* perovskite SrTiO<sub>3</sub> supercell of 4 formula units with 1 Ti replaced by Zn and 1 O removed, lowest in energy of the arrangements tried, relaxed to σ<sub>ij</sub> = 0, Cm space group: r2SCAN+rVV10 (remark: not checked against measurements; its symmetry isn't settled) max. O displacement from ideal site 0.54 Å